DFT results

Crystal	Functional	Remark	Result
gas-phase reaction HfI4 + CH3SH → Hf(CH3S)I3 + HI	r2SCAN-D4//ωB97X-D3(BJ)	the same calculation in ωB97M-V missed its lab check on activation energies	enthalpic barrier at 298 K from infinitely separated reactants along the singlet reaction path 57.8 kJ/mol
gas-phase reaction GeCl2(OH)2 + H2O → GeCl(OH)3 + HCl	PW6B95-D3(BJ)//ωB97X-D3(BJ)	the same calculation in ωB97M-V missed its lab check on activation energies; part of the path wasn't followed, so the barrier may be higher	enthalpic barrier at 298 K from infinitely separated reactants along the singlet reaction path 48.2 kJ/mol
reaction of VOCl3 with Si2Cl6 to form VO(SiCl3)Cl2 and SiCl4 in the gas phase	ωB97M-V//ωB97X-D3(BJ)	not checked against measurements	enthalpic barrier at 298 K from infinitely separated reactants along the singlet reaction path 219.9 kJ/mol
gas-phase abstraction SiH(N(CH3)2)3 + NH2 → SiH(N(CH2)(CH3))(N(CH3)2)2 + NH3	r2SCAN-D4//ωB97X-D3(BJ)	the same calculation in ωB97M-V missed its lab check on activation energies	298 K activation enthalpy for the doublet channel measured from the separated-reactant asymptote -17.1 kJ/mol